Simulation summary

Q: What does PBEsol give for Pd$_{2}$AgIn$_{4}$Sr (Immm)?
A: The atomic volume is 21.8 Å3/atom.

Q: What does PBEsol give for Zn$_{3}$CdSe$_{2}$Te$_{2}$ (R3m) (under uniaxial strain of +1.5% in the [11-20] direction) (remark: without LO-TO splitting)?
A: The ω$_{max}$(Γ) is 221 cm^-1.

Task: estimate the LDA result for InGaAlPAs2 (Cm).
Answer: formation energy referenced to the Cm phases of Ga$_{2}$AlPAs$_{2}$ and In$_{2}$AlPAs$_{2}$ 2.001 meV per atom

Q: What does PBEsol give for Ti4Mo4C3N (I4mm)?
A: The density of electronic states g(E) within roughly 0.4 eV on either side of the Fermi level is 0.382 states/eV per atom, the Hill shear modulus is 136.4 GPa, the E$_{Hill}$ is 346.9 GPa, the C$_{11}$ is 464.2 GPa, the C$_{12}$ is 101.9 GPa and the C$_{13}$ is 166.1 GPa.

Task: estimate the r2SCAN result for Ga$_{2}$NiCo (P4/mmm).
Answer: length of lattice vector a 4.023 Å, lattice parameter c 2.937 Å, theoretical density 8.984 g/cm^3, mean nearest-neighbour distance 2.490 Å and mean Ga–neighbor distance (8 nearest neighbors) 2.490 Å

Task: estimate the PBEsol result for Al$_{3}$Sc$_{2}$YN$_{6}$ (P3m1).
Answer: ΔH$_{f}$ -1.56 eV per atom

Q: What does SCAN+rVV10 give for NaMgP (P4/nmm)?
A: The ΔH$_{f}$ is -0.76 eV per atom.

Q: What does PET-OMAD-S (machine-learned potential) give for SrLaAu2P2 (P-3m1)?
A: The C$_{44}$ is 37.74 GPa, the ν$_{VRH}$ is 0.274, the isotropic aggregate V$_{P}$ is 3.970 km s⁻¹, the polycrystalline shear wave velocity is 2.215 km s⁻¹ and the Debye characteristic temperature from elastic data is 261.2 K.

Task: estimate the r2SCAN result for Co4Al4Si3Ge (I4mm).
Answer: density of electronic states g(E) within roughly 0.4 eV on either side of the Fermi level 0.495 states/eV per atom and max. Γ phonon freq. (computed cell) 447.9 cm^-1

Q: What does HSE06 give for ZnAg$_{2}$SiTe$_{4}$ (I-4)?
A: The harmonic mean of the directional hole effective masses is 0.275 m₀.

Q: What does HISS give for SnHfS$_{3}$Se (Pm) (in the TiSnS$_{3}$Se lattice)?
A: The calculated energy band gap is 0.70 eV.

Task: estimate the optB88-vdW result for In$_{3}$Ta (I4/mmm) (remark: without LO-TO splitting).
Answer: ω$_{max}$(Γ) 157 cm^-1

Task: estimate the PET-MAD-S 1.6 (machine-learned potential) result for tungsten diphosphide (C2/m).
Answer: minimum optical phonon frequency ω$_{min}$ at the Γ point (imaginary modes negative) 127.4 cm^-1

Task: estimate the PBEsol result for CsLi2RhCl6 (R-3) (remark: doubtful).
Answer: harmonic mean of the directional hole effective masses 3.337 m₀

Task: estimate the PBEsol result for AlInP$_{2}$ (R3m) ((11-20) in-plane biaxial strain of +3%, no out-of-plane cell relaxation) (remark: without LO-TO splitting).
Answer: ω$_{max}$(Γ) 405 cm^-1

Q: What does PET-OMAD-S (machine-learned potential) give for AlCaSb (I4/mmm)?
A: The C$_{44}$ is 12.60 GPa, the ν$_{VRH}$ is 0.321, the isotropic aggregate V$_{P}$ is 4.041 km s⁻¹, the polycrystalline shear wave velocity is 2.074 km s⁻¹ and the Debye characteristic temperature from elastic data is 238.8 K.